Formula & Space group & System & Method & Formation energy with Fermi level in mid gap [eV] \\
\hline
AgCuCdSiTe$_4$ & I$\bar{4}$, tetragonal & Li at the Cd position (LiCd), defect formation energy minimized over growth conditions & r2SCAN+rVV10 with HSE06 band edges & -0.06 \\